MACE-MPA-0 (machine-learned potential) predicts that ScGa2AlO6 [Cm] (+4.5% biaxial strain in the (001) plane, other dimensions held) has an energy relative to the unstrained cell of 46.82 meV/atom and a mean in-plane stress, positive in tension of 13.70 GPa.
DFT-PBE gives KLiHI [P4mm, tetragonal] (-1.5% biaxial strain in the (100) plane) an energy relative to the unstrained cell of 1.782 meV/atom and a mean in-plane stress, positive in tension of -0.619 GPa.
PET-OMat-S (machine-learned potential) predicts that gallium dichloride [Pnna, orthorhombic] (+3% biaxial strain in the (001) plane) has an energy relative to the unstrained cell of 1.073 meV/atom and a mean in-plane stress, positive in tension of 0.146 GPa.
DFT-PBE predicts that CdHgS2 [R3m] (+1% uniaxial strain along [11-20], other dimensions held) has an energy relative to the unstrained cell of 0.657 meV/atom and a uniaxial stress, positive in tension of 0.792 GPa.
GFN1-xTB (tight binding) predicts that ordered Si0.5Ge0.25Sn0.25 [P3m1, trigonal] (+2.4% biaxial strain in the (11-20) plane) has an energy relative to the unstrained cell of 9.340 meV/atom and a mean in-plane stress, positive in tension of 2.567 GPa.
GFN1-xTB (tight binding) predicts that Al4PAs3 [R3m] (-1.5% biaxial strain in the (0001) plane) has an energy relative to the unstrained cell of 4.289 meV/atom and a mean in-plane stress, positive in tension of -2.177 GPa.
DFT-PBEsol gives LaScTa2O8 [Cm, monoclinic] (-1.5% biaxial strain in the (001) plane) an energy relative to the unstrained cell of 4.530 meV/atom and a mean in-plane stress, positive in tension of -3.663 GPa.
DFT-PBE predicts that PTO [Amm2, orthorhombic] (-3% biaxial strain in the (100) plane, other dimensions held) has an energy relative to the unstrained cell of 14.79 meV/atom and a mean in-plane stress, positive in tension of -6.675 GPa.
rigid-ion Morse (force field) gives Ti3SiO8 [C2/m, monoclinic] (+0.8% biaxial strain in the (001) plane) an energy relative to the unstrained cell of 1.755 meV/atom and a mean in-plane stress, positive in tension of 3.486 GPa.
GFN1-xTB (tight binding) gives zincblende gallium nitride [F-43m, cubic] (+2.4% uniaxial strain along [001]) an energy relative to the unstrained cell of 2.329 meV/atom and a uniaxial stress, positive in tension of 2.429 GPa.
DFT-PBEsol gives InGaAl6N8 [Pm, monoclinic] (+2.4% uniaxial strain along [010], other dimensions held) an energy relative to the unstrained cell of 6.504 meV/atom and a uniaxial stress, positive in tension of 7.830 GPa.
CHGNet 0.3.0 (machine-learned potential) predicts that MAX-phase V2GaN (+2% uniaxial strain along [0001], other dimensions held) has an energy relative to the unstrained cell of 3.033 meV/atom and a uniaxial stress, positive in tension of 3.568 GPa.